Simulation summary

At the r²SCAN level, ScPtCu2 (space group P4/mmm) shows an elastic constant C13 of 119.0 GPa, an elastic constant C33 of 173.6 GPa, an elastic constant C44 of 40.17 GPa, a Poisson's ratio (Hill average) of 0.377, a longitudinal speed of sound in a polycrystal of 4.370 km/s and a transverse speed of sound in a polycrystal of 1.943 km/s.